Computed values

Q: What does rVV10 give for TiMoRu3Ir3 [P4mm]?
A: The density of electronic states g(E) within roughly 0.2 eV on either side of the Fermi level is 0.884 states/eV per atom.

Task: estimate the r2SCAN+rVV10 result for VRuIrGa [F-43m] (P = 4.5 GPa).
Answer: density of electronic states g(E) within roughly 0.2 eV on either side of the Fermi level 0.661 states/eV per atom, mean carrier speed at the Fermi energy 1.825 10⁵ m/s, spin polarization near the Fermi level 97.21 % and maximum local spin moment 1.059 Bohr magnetons

Q: What does SOGGA give for Li2BaSbP [I4mm] (with the lattice vectors of Li2BaAsP)?
A: The density of electronic states g(E) within roughly 0.2 eV on either side of the Fermi level is 0.127 states/eV per atom.

Q: What does DFT-r2SCAN give for TaNiP [P63/mmc] (with the lattice vectors of HfNiP)?
A: The density of electronic states g(E) within roughly 0.2 eV on either side of the Fermi level is 0.298 states/eV per atom, the maximum local spin moment is 0.000 Bohr magnetons, the Drude plasma energy ħω_p averaged over directions is 1.952 eV, the bare in-plane plasma frequency ωp,ab is 1.926 eV, the c-axis Drude plasma frequency is 2.003 eV and the (ρλ)_avg over directions is 39.74 10⁻¹⁶ Ω m².

Task: estimate the vdW-DF3-opt1 result for Sc2PBi [P63/mmc] (P = 0.5 GPa).
Answer: density of electronic states g(E) within roughly 0.2 eV on either side of the Fermi level 0.621 states/eV per atom

Q: What does DFT-PBEsol give for CaYZn2 [Fm-3m]?
A: The density of electronic states g(E) within roughly 0.2 eV on either side of the Fermi level is 0.647 states/eV per atom, the mean carrier speed at the Fermi energy is 4.753 10⁵ m/s, the Drude plasma energy ħω_p averaged over directions is 4.777 eV and the (ρλ)_avg over directions is 11.98 10⁻¹⁶ Ω m².

Task: estimate the DFT-PBEsol result for LaZnGa [Ima2] (with the lattice vectors of LaZnAl).
Answer: density of electronic states g(E) within roughly 0.2 eV on either side of the Fermi level 0.452 states/eV per atom, Drude plasma energy ħω_p averaged over directions 2.347 eV and (ρλ)_avg over directions 35.58 10⁻¹⁶ Ω m²

Q: What does N12 give for cubic TaC (+3% axial strain in the [111] direction)?
A: The density of electronic states g(E) within roughly 0.2 eV on either side of the Fermi level is 0.308 states/eV per atom, the mean carrier speed at the Fermi energy is 9.511 10⁵ m/s and the applied uniaxial stress (σ > 0 for tension) is 13.89 GPa.